Calculated properties

| crystal | space group | theory | result |
|---|---|---|---|
| Ni-Pt-Ga-Al compound Ni$_3$PtGa$_3$Al | R3 | r2SCAN | interband ε$_2$ at 0.5 eV 27; interband ε$_2$ at 0.75 eV 54; interband ε$_2$ at 1 eV 35; interband ε$_2$ at 1.25 eV 31; interband ε$_2$ at 1.5 eV 27; interband ε$_2$ at 2 eV 21 |
| Ge3 S12 Y4 | R3c | r2SCAN | ΔE(VB1–VB2) 0.00 eV |
| Hg1 Li2 O12 P4 | P2$_1$/c | r2SCAN | mean Bader charge on lithium atoms 0.92 e; mean Bader charge on mercury atoms 1.29 e; mean Bader charge on phosphorus atoms 3.87 e; mean Bader charge on oxygen atoms -1.55 e |
| sodium manganese telluride Na$_2$MnTe$_2$ | Ibam | r²SCAN+rVV10 shifted to the HSE06 gap | long-wavelength refractive index 2.33; clamped-ion dielectric permittivity ε(∞) 5.44; 589 nm refractive index 2.53; long-wavelength refractive-index anisotropy 0.086; birefringence Δn at 589 nm 0.112; Abbe no. 7.8 |